Computed values

DFT-r2SCAN predicts that the 197Au Mössbauer parameters of Ag₅Au₂Zn (Pbam) has a quadrupole splitting (Au) of -0.46 mm/s, a field gradient Vzz (Au) of -4.31 ×10²¹ V/m² and a field gradient's asymmetry (Au) of 0.02.